Calculated properties

Janus monolayer of SnS-type SnGeS2 with the GeS half above and the SnS half below, relaxed from a polar initial structure
functional: DFT-LDA
remark: not checked against measurements
effective charge of a metal atom over its polar displacement: 4.7 e